Simulation summary

[PBEsol] Ga2PdNiTi2 [P-6m2, No. 187], pressurized to 12 GPa (remark: without LO-TO splitting): highest optical phonon frequency at Γ = 335 1/cm
[r²SCAN] CaRb2Cl2I2 [I4/mmm, No. 139], pressurized to 3 GPa: low-frequency dielectric constant = 6
[PBEsol] ZnSn2CdTe4 [C2/m, No. 12]: average volume per atom = 28 A^3/atom
[PET-OMat-S (machine-learned potential)] Ag3AuCa [I4mm, No. 107]: average volume per atom = 22 A^3/atom